According to r2SCAN meta-GGA, Y3Co4Al4 (I-43m) has a field gradient Vzz (Al) of -3.18 ×10²¹ V/m², a field gradient's asymmetry (Al) of 0.04, a quadrupole coupling size (Al) of 11.3 MHz and a highest NQR line (Al) of 3.38 MHz.

According to r2SCAN meta-GGA, La2Ir3ZnP4 (P-4m2) has a field gradient Vzz (La) of 3.15 ×10²¹ V/m², a field gradient's asymmetry (La) of 0.25, a quadrupole coupling size (La) of 15.7 MHz, a highest NQR line (La) of 3.34 MHz, a field gradient Vzz (Zn) of -1.14 ×10²¹ V/m² and a field gradient's asymmetry (Zn) of 0.00.

At the r2SCAN meta-GGA level, orthorhombic Rb2PO3F (Pnma, orthorhombic) shows a field gradient Vzz (P) of 9.90 ×10²¹ V/m², a field gradient's asymmetry (P) of 0.03, a field gradient Vzz (F) of 15.6 ×10²¹ V/m² and a field gradient's asymmetry (F) of 0.02.

According to r2SCAN meta-GGA, tetragonal NiRuP (P4/nmm, tetragonal) has a field gradient Vzz (Ni) of -1.07 ×10²¹ V/m², a field gradient's asymmetry (Ni) of 0.36, a quadrupole coupling size (Ni) of 4.20 MHz, a highest NQR line (Ni) of 2.15 MHz, a field gradient Vzz (Ru) of 2.56 ×10²¹ V/m² and a field gradient's asymmetry (Ru) of 0.47.

At the r2SCAN meta-GGA level, trigonal K3Li2RhF9 (P-3m1, trigonal) shows a field gradient Vzz (Li) of 0.19 ×10²¹ V/m², a field gradient's asymmetry (Li) of 0.02, a quadrupole coupling size (Li) of 0.184 MHz, a highest NQR line (Li) of 0.092 MHz, a field gradient Vzz (Rh) of 23.8 ×10²¹ V/m² and a field gradient's asymmetry (Rh) of 0.19.

According to r2SCAN meta-GGA, Hf3AsP2 (P63/mmc) has a field gradient Vzz (As) of -0.33 ×10²¹ V/m², a field gradient's asymmetry (As) of 0.00, a quadrupole coupling size (As) of 2.50 MHz, a highest NQR line (As) of 1.25 MHz, a field gradient Vzz (P) of 0.42 ×10²¹ V/m² and a field gradient's asymmetry (P) of 0.00.

At the r2SCAN meta-GGA level, La3Cu2Zn2Si4 (Immm) shows a field gradient Vzz (Cu) of 5.10 ×10²¹ V/m², a field gradient's asymmetry (Cu) of 0.37, a quadrupole coupling size (Cu) of 27.1 MHz, a highest NQR line (Cu) of 13.9 MHz, a field gradient Vzz (Zn) of -3.38 ×10²¹ V/m² and a field gradient's asymmetry (Zn) of 0.26.

According to r2SCAN meta-GGA, monoclinic Ag5In2Ga2 (C2/m, monoclinic) has a field gradient Vzz (In) of 15.6 ×10²¹ V/m², a field gradient's asymmetry (In) of 0.03, a quadrupole coupling size (In) of 291 MHz, a highest NQR line (In) of 48.5 MHz, a field gradient Vzz (Ga) of -6.85 ×10²¹ V/m² and a field gradient's asymmetry (Ga) of 0.46.

According to r2SCAN meta-GGA, monoclinic Ca2Ir2Si (C2/c, monoclinic) has a field gradient Vzz (Ca) of 4.89 ×10²¹ V/m², a field gradient's asymmetry (Ca) of 0.84, a quadrupole coupling size (Ca) of 4.83 MHz, a highest NQR line (Ca) of 0.956 MHz, a field gradient Vzz (Si) of -4.65 ×10²¹ V/m² and a field gradient's asymmetry (Si) of 0.58.

According to r2SCAN meta-GGA, CaCu5-type SrCu5 (P6/mmm, hexagonal) has a field gradient Vzz (Sr) of 6.89 ×10²¹ V/m², a field gradient's asymmetry (Sr) of 0.00, a quadrupole coupling size (Sr) of 50.8 MHz and a highest NQR line (Sr) of 8.47 MHz.

According to r²SCAN+rVV10, C8H12BiCu2I5N4 (P-1) has a field gradient Vzz (Bi) of 5.42 ×10²¹ V/m², a field gradient's asymmetry (Bi) of 0.47, a quadrupole coupling size (Bi) of 55.4 MHz and a highest NQR line (Bi) of 9.06 MHz.

At the r²SCAN+rVV10 level, monoclinic C12H10O2PbS2 (P2_1/c, monoclinic) shows a field gradient Vzz (S) of 16.5 ×10²¹ V/m², a field gradient's asymmetry (S) of 0.18, a quadrupole coupling size (S) of 27.7 MHz and a highest NQR line (S) of 13.9 MHz.